Computed values

formula & symmetry & system & method & result \\
\hline
WSSe & - & two-dimensional structure & GFN1-xTB (tight binding) & mean 2D Young's modulus 104.5 N/m \\
cubic TiN & Fm$\bar{3}$m, no. 225 & lattice fixed to that of HfN & PBE+SOC & density of electronic states g(E) within roughly 0.2 eV on either side of the Fermi level 0.567 states/eV per atom; average Fermi velocity 5.578 10⁵ m/s \\